First-principles data

Compound & Symmetry & Case & Theory & Remark & Result \\
\hline
amorphous InGaZnO4 (cooled at 270 K/ps) & - & O atom (bonded to 1 In and 2 Ga; 3.28 Å from the defect) at interstitial H (charge +1; as a hydroxyl; nearest metals Ga at 2.4 Å, Ga at 2.6 Å, In at 2.7 Å, In at 2.8 Å and Ga at 2.9 Å) & r2SCAN meta-GGA & not checked against measurements; a learned potential made the glass; without the cell's charged background, about 0.2 eV higher per unit of positive charge; with the core hole its sign may differ & initial-state O 1s binding-energy shift (relative to its element's mean in the defect-free film) -0.13 eV; initial-state O 1s binding-energy shift (relative to the same atom without the defect) 0.10 eV \\
amorphous SiO2 film on amorphous InGaZnO4 & - & added F atom (bonded to 2 In at 2.10 to 2.17 Å with an angle of 175°; 1.3 Å into the amorphous InGaZnO4 from the interface) at an O vacancy with added 2 F (charge 0; 1.3 Å into the amorphous InGaZnO4 from the interface) in a stack & r2SCAN ΔSCF on HSE06 geometries & atoms' shifts narrowly missed their lab check; one small model of the interface & core-level F 1s binding energy (from the valence band maximum of amorphous InGaZnO4, calibrated to one measured line) 683.24 eV \\
α-cristobalite SiO2 (101) with silanol number α_OH = 4.9 nm⁻² (single silanols) & - & Hf atom (in C8H21HfO4; bonded to 4 O, and to 2 O of the surface) of reacted Hf(OEt)4 (turned into C8H21HfO4 (with H from the slab, on O)), surface coverage 0.61 nm⁻² & r2SCAN+rVV10 & other products may be lower & shortest bond length Hf-O 1.92 Å; longest bond length Hf-O 2.27 Å; shortest bond length Hf-O (to the surface) 2.06 Å; longest bond length Hf-O (to the surface) 2.47 Å; height above the adsorbate-free surface's top heavy atom 1.4 Å \\
CH2CCH2_ads on copper (111) & - & - & rev-vdW-DF2 & this method missed its lab check & adsorption energy (negative if bound) -0.63 eV; formation energy (against CH4(g) and H2(g)) 4.08 eV \\
In0.5Ga0.5P grown pseudomorphically on GaAs(001) & - & In atom (bonded to 4 P at 2.53 Å; 2.1 Å into the In0.5Ga0.5P from the interface) in a stack & PBEsol ΔSCF on HSE06 geometries & atoms' shifts narrowly missed their lab check; one small model of the interface; the alloy is an ordered stand-in & core-level In 3d binding-energy shift (relative to the mean line inside the In0.5Ga0.5P) -0.01 eV; initial-state part of the In 3d shift (relative to the mean line inside the In0.5Ga0.5P) 0.00 eV; final-state (screening) part of the In 3d shift (relative to the mean line inside the In0.5Ga0.5P) -0.01 eV \\
Al + Zr system (two neutral atoms in free space) & - & lowest electronic state found, relative to the separated-atom limit & scalar-relativistic ωB97M-V & not checked against measurements & interaction energy (0.2 Å apart) 9724.9 eV; interaction energy (0.25 Å apart) 5996.2 eV; interaction energy (0.3 Å apart) 3904.8 eV; interaction energy (0.35 Å apart) 2680.6 eV; interaction energy (0.4 Å apart) 1925.7 eV; interaction energy (0.45 Å apart) 1423.1 eV \\
reaction of ZnCl2 with CH3OH to form Zn(CH3O)Cl and HCl in the gas phase & - & - & ωB97X-D3(BJ) & - & Zn-Cl distance (reacting bond in the first reactant) 2.08 Å; Zn-Cl Mayer bond order (reacting bond in the first reactant) 1.10; Hirshfeld charge on the Zn in the first reactant 0.56 e; H-O distance (reacting bond in the second reactant) 0.96 Å; H-O Mayer bond order (reacting bond in the second reactant) 0.98 \\
adsorbed layer of I atoms on Al/Ni-terminated NiAl(110) & - & lateral cell area: 0.94 nm² & rev-vdW-DF2 & - & work function (4.3 per nm²) 4.27 eV; mean Bader charge per adsorbate (4.3 per nm²) -0.40 e; work function (5.3 per nm²) 4.45 eV; mean Bader charge per adsorbate (5.3 per nm²) -0.44 e; work function (6.4 per nm²) 4.54 eV; mean Bader charge per adsorbate (6.4 per nm²) -0.45 e \\
the reaction SiHOH* → SiOH* + H* on Mo(110) & - & - & harmonic transition-state theory on RPBE//rev-vdW-DF2 & - & log10 of the forward rate constant in s⁻¹ (200 °C) 12.9; log10 of the forward rate constant in s⁻¹ (300 °C) 12.9; log10 of the forward rate constant in s⁻¹ (400 °C) 12.9; log10 of the backward rate constant in s⁻¹ (300 °C, per site at unit coverages) 9.5 \\
thermal ALD of Ru films on a Ru(0001) substrate by alternating pulses of Ru(η4-C4H6)(η6-C6H5Et) and N2H4 & - & doses: 10 Pa for 2 s then 100 Pa for 10 s, with 5 s purges, PhEt: ethylbenzene & a mean-field microkinetic model on RPBE//rev-vdW-DF2 (worse than guessing on published processes) & this model missed its lab check; the precursor already loosens a ligand as it lands; the model has no sink for the precursor's carbon, so any that stays limits growth; self-limited growth & net Ru growth per cycle (400 °C) 1.1 atoms/nm² \\
gas-phase DI channel e⁻ + BOBr → 2e⁻ + BBr⁺ + O & - & - & r2SCAN-D4//ωB97X-D3(BJ) & not checked against measurements & thermochemical threshold energy at 0 K 17.78 eV \\
bare (0001) surface of hexagonal La2O3 & - & reaction La* + TiCl4(g) → [1 Ti in La's place, with 1 Cl adsorbed]* + LaCl3(g) at a top La atom (originally bonded to 6 O), A = 1.20 nm² per surface cell & ωB97M-V//r2SCAN+rVV10 & not checked against measurements & reaction energy of the conversion -0.73 eV \\
amorphous Si3N4 surface with 4.3 NH2 nm⁻² and 4.3 NH nm⁻² & - & reaction N-H* + WCl5 → N-WCl4* + HCl at a full inhibitor layer of acetic acid (bound by AcOH + NH2* → C2H3O2* + NH3; 4.3 per nm²), slab cell with a surface area of 1.16 nm² & HSE06-D3(BJ)//r2SCAN+rVV10 & not checked against measurements; its edge-sharing tetrahedra may be unusually reactive; one patch of a glass that a learned potential made; the slab has a lower form & transition-state energy (relative to the separated reactants) 0.55 eV; activation barrier (from the adsorbed state) 1.60 eV; shift of the transition-state energy by the inhibitor (inhibited less uninhibited surface, each at its best site) 2.32 eV; reaction energy (from the separated reactants to the adsorbed products) -0.92 eV; reaction energy (from the separated reactants to the separated products) -0.36 eV \\
SiO2/Si0.75Ge0.25(001) interface with the Si0.75Ge0.25 strained to Si & - & Si dangling bond (backed by two Si and one Ge, a model of the Pb1 centre) near the interface, 1.0 Å into the Si0.75Ge0.25 from interface 1, total charge 0, reaction: Si-H + H2O → Si-OH + H2 & HISS + transition-state theory with a kT/h prefactor & one path at one site in one model; the products have a lower arrangement; not checked against measurements & log10 of the zero-point-corrected reverse rate per second (at 125 °C) -7.9; log10 of the zero-point-corrected reverse rate per second (at 400 °C) 0.8 \\
second transition structure along the aqueous reaction pathway for F⁻-mediated Si–O scission in SiO2 modeled as a Si(OSiH3)(OH)2-OSiH3 cluster & - & 3 further explicit waters, etchant at 1 mol/L, associative path; at this point: Si-O breaks & ωB97M-V/SMD//B3LYP-D4 & - & Si-O Wiberg bond order (bond to the leaving group) 0.18; intrinsic atomic orbital charge on the central Si 1.94 e; intrinsic atomic orbital charge on the leaving O -1.03 e \\
reaction OH* → H* + O* on Sc/Si-terminated ScSi(010) (axes c < a < b) & - & - & rev-vdW-DF2 & not checked against measurements; the program warned about an electronic state & reaction energy (each species adsorbed separately) -0.14 eV \\
F on O's site in amorphous In-Ga-Zn oxide (In:Ga:Zn = 1:4:1) & - & at an O site originally bonded to Ga at 1.82 Å, Zn at 1.96 Å, In at 2.08 Å & HSE06 hybrid DFT & a learned potential made the glass; not checked against measurements; one site in one model & reaction energy of filling the O vacancy (negative if favourable) (from ½F2, charge 0 when empty and +1 when filled, Fermi level at the conduction band minimum) -3.72 eV; reaction energy of filling the O vacancy (negative if favourable) (from ½F2, charge +2 when empty and +1 when filled, Fermi level at the conduction band minimum) -5.43 eV \\
the aqueous cleavage of the Zr-O bond of Zr(OH)3-OSi(OH)3 (a cluster model of a silicate of Zr) by HF2⁻ & - & 3 further explicit waters, etchant at 1 mol/L, a path on which the metal first binds the new group & ωB97M-V/SMD//B3LYP-D4 & this method missed its lab check; the metal has fewer neighbors than in many solids, so may react far more easily than its film; the metal may hold too few waters; ωB97M-V's barriers on metals are below measured ones; forms with a further bridge, which can be much lower, were left out & Gibbs energy barrier at 25 °C (largest rise from the reactants or any minimum reached first) 54.8 kJ/mol; log10 of the Eyring rate per bond in s⁻¹ (25 °C, 1 mol/L of etchant) 3.2 \\
ZnCl2_ads on rhodium (111) & - & - & optB88-vdW//rev-vdW-DF2 & the same calculation in rev-vdW-DF2 missed its lab check; some starts fell apart, so it may be short-lived & adsorption energy (negative if bound) -1.90 eV; formation energy (against Zn(s), HCl(g) and H2(g)) -2.78 eV \\
zinc-blende GaAs & F-43m & Sb on Ga's site, charge 0 & r2SCAN meta-GGA & such values missed their lab check; one k-point can split like atoms by about 0.3 eV & initial-state As 3d binding-energy shift from the perfect crystal (mean over 3 atoms 2.7 Å from the defect's centre, the lower in value of 2 sorts there) -0.14 eV; initial-state As 3d binding-energy shift from the perfect crystal (one atom 2.7 Å from the defect's centre, the higher in value of 2 sorts there) 0.34 eV \\
diffusion of the interstitial O along the (211) twin boundary in C11b WSi2 & - & - & DFT (PBEsol) & not checked against measurements & migration barrier (along [1-20]) 1.26 eV; migration barrier (along [21-5]) 1.26 eV; migration barrier in the easiest direction minus the bulk's 0.29 eV; migration barrier in the easiest direction minus the bulk's, plus the segregation energy -1.81 eV \\
gas-phase reaction GeCl3(OSiH3) → GeCl2(OSiH3) + Cl & - & - & PBE0-D3(BJ) & - & Ge-Cl distance to the leaving ligand in the reactant 2.120 Å; total Wiberg-Mayer bond order to the leaving ligand 0.88; relaxed force constant of the bond that breaks 266 N/m; Bader charge on the leaving ligand in the reactant -0.52 e; electronic dissociation energy to unrelaxed fragments 385 kJ/mol \\
a-SiN:H ([H] = 20 at.%, cell composition Si44N62H26) & - & reaction Si-H + HBr → Si-Br + H2 of one molecule with one Si-H bond, at one 1.48 Å bond picked for a low transition state, with the attacked Si bonded to H at 1.48, N at 1.74, N at 1.75 and N at 1.78 Å, and the leaving H to 1 Si, with the molecule beside it, before it reacts & r2SCAN+rVV10 & the glass is a bond-switching model & Bader charge of the attacked Si 2.97 e; Bader charge of the leaving H -0.66 e; Bader charge of the molecule's Br -0.29 e; Bader charge of the transferred H 0.23 e \\
reaction WOS(g) + e⁻ → WS(g) + O⁻(g) & - & - & ωB97M-V//ωB97X-D3(BJ) & not checked against measurements; a ground state's spin is unsure; spin-contaminated & thermochemical threshold energy at 0 K 5.37 eV \\
amorphous HfO2 with 6.7 OH per nm² & - & reaction O-H* + WCl5 → O-WCl4* + HCl, 1.19 nm² cell, gas at 10 Pa & transition-state theory on r2SCAN+rVV10 & not checked against measurements; one patch of a glass that a learned potential made; other bonds change too; with estimated vibrations & Arrhenius activation energy of desorption of the gaseous product (250 °C) 0.40 eV; log10 of the prefactor of desorption of the gaseous product in s⁻¹ (250 °C) 16.9; log10 of the rate constant of desorption of the gaseous product in s⁻¹ (250 °C) 13.0 \\
[Mg(H2O)6]²⁺ + SO4²⁻ = [Mg(SO4)(H2O)5] + H2O (aqueous) & - & ligand, in any protonation state: sulfate & PBE0-D3(BJ)/SMD//B3LYP-D4 with 12 explicit outer waters & the same calculation in ωB97M-V/SMD missed its lab check; the method's mean absolute error on like measurements is 2.2 log units & log10 of the binding constant at 25 °C 4.1 \\
cobalt metal & P63/mmc & cleavage fracture on a (0001) plane decorated with Ru_Co substitutional defects, Γ_Ru = 4.78 nm⁻² (1 per 4 primitive 2D cells), cell charge q = 0, cleaved between atomic planes spaced by 1.98 Å & RPBE on rescaled PBEsol geometries & the same calculation in PBEsol missed its lab check & change in the relaxed work of separation per Ru atom (its segregation energy from the crystal to the new surface, negative if it embrittles) -0.13 eV; relative change in the relaxed work of separation (from the pure crystal's) -2.6 % \\
H-covered Si(001)-2×1, strained by −1.5% in its plane & - & reaction SiH4(g) + H* → SiH3* + H2(g) (exchange with a surface group; the molecule's Si atom gives one of its own H atoms to the leaving group, and takes the surface's) at a surface Si atom, 2.29 nm² cell & transition-state theory on ωB97M-V//r2SCAN+rVV10 with a CCSD(T) cluster correction & not checked against measurements & log10 of the rate of crossing the barrier in s⁻¹ (from the gas at 1 Torr, per free site, 400 °C) -12.3; log10 of the rate of crossing the barrier in s⁻¹ (from the gas at 1 Torr, per free site, 600 °C) -8.2; log10 of the rate of crossing the barrier in s⁻¹ (from the gas at 1 Torr, per free site, 800 °C) -5.5; log10 of the rate of crossing the barrier in s⁻¹ (from the gas at 1 Torr, per free site, 1000 °C) -3.6; log10 of the rate constant of crossing the barrier in s⁻¹ (from the adsorbed state, 400 °C) -5.1 \\
LaRe2Si2 & Imma & r2SCAN-relaxed structure, a < b < c & HSE06 hybrid DFT & - & mean Fermi velocity 5.06 ×10⁵ m/s \\
clean Mo(110) surface versus an a-SiO2 surface with 4.1 OH groups per nm² & - & initial uptake of MoCl5 after the inhibitor benzaldehyde (100 Pa; a layer with a one-molecule gap in each cell wherever it stays), gas-phase precursor at a pressure of 10 Pa & transition-state theory on r2SCAN+rVV10 (no better than guessing on published processes) & this method missed its lab check on sticking probabilities; first steps on ideal surfaces, not a film's selectivity; one patch of a glass that a learned potential made; the slab has a lower form; this approach missed its lab check on selectivity; uptake on Mo(110) may be too high; uptake on SiO2 may be too low & log10 of the uptake rate on Mo(110) over that on SiO2 (250 °C) 1.0; log10 of the uptake rate on Mo(110) over that on SiO2 (400 °C) 1.8; log10 of the uptake rate on Mo(110) over that on SiO2 (550 °C) 2.2 \\
SiMe3(NMe2) adsorbed on bare Ti(0001) & - & coverage 0.84 per nm², intact & r2SCAN+rVV10 & this method missed its lab check; the slab's magnetism is unchecked; the slab's magnetism is probably much exaggerated; at best metastable, as a reacted form is lower in r2SCAN+rVV10 & adsorption energy (negative if bound) -0.96 eV \\
4H-carborundum & - & manganese replacing carbon, polytype 4H, k site, q = +2, 3 unpaired e⁻, off-site Mn_i-V_C-like configuration, carrier scattering excluded, N$_{def}$ = 1E20/cm³, directional avg. & r2SCAN + T-matrix and Boltzmann transport & this method missed its lab check on dopants that give free carriers; the defect's scattering is probably a little low; leaves out scattering by the defect's spin or reorientation & lattice thermal conductivity at 200 K 237 W/(m K); lattice thermal conductivity at 400 K 107 W/(m K); lattice thermal conductivity at 600 K 75.6 W/(m K) \\